DFT results

1. ScTiSi (P4/nmm): vdW-DF3-opt2 volume 17.8 Å3/atom
2. Ag1 Nb2 (I4/mcm), with the lattice vectors of Nb₂Pd: r²SCAN calculated VBM–CBM gap 0.00 eV
3. ordered MgS₀.₂Te₀.₈ (I-4): PBEsol frequency of the lowest Γ-point optical mode (negative values denote imaginary frequencies) 58.50 cm-1, relative permittivity ε_r (electronic contribution, averaged over directions) 5.450, orientationally averaged refractive index in the long-wavelength limit 2.334, birefringence n_∥ − n_⊥ relative to the optic axis -0.005
4. Ac1 Br1 Mg1 Si1 (R-3m): rVV10 conduction-band effective mass 0.50 m0
5. Ga1 Sc3 Se4 Te2 (C2): PET-OMAD-S (machine-learned potential) (remark: doubtful: the cell and its end members may not have kept one structure) ΔH_mix relative to Sc₂Se₂Te (Immm) and Ga₂Se₂Te (Immm) 48.16 meV per atom
6. Se2 Te1 Zn3 (Imm2): PBEsol v_t (polycrystal) 2.212 km s⁻¹, Θ_D (elastic) 254.7 K
7. MgGaAlSeS2Te (P1), +0.8% biaxial strain in the (001) plane: r²SCAN frequency of the lowest Γ-point optical mode (negative values denote imaginary frequencies) 75.12 cm-1, relative permittivity ε_r (electronic contribution, averaged over directions) 5.354, orientationally averaged refractive index in the long-wavelength limit 2.314
8. Pt4AlGa3Ge4 (P-43m): HSE06 E_f -0.61 eV atom⁻¹
9. Cu2 Ni1 (I4/mmm): CHGNet 0.3.0 (machine-learned potential) volume 11.4 Å3/atom
10. O3 Sn2 Zn1 (P2₁/m): optB86b-vdW (remark: doubtful: it includes the strain energy of another functional's geometry) E_f -1.32 eV atom⁻¹
11. B2 Co1 O4 (C2/c): r²SCAN (remark: not the ground state) largest local magnetic moment (spin contribution) 2.653 μ_B
12. Ag2 Mg1 S4 Si1 (I-42m), at 1 GPa: PET-OMat-S+D3(BJ) (machine-learned potential) volume 20.9 Å3/atom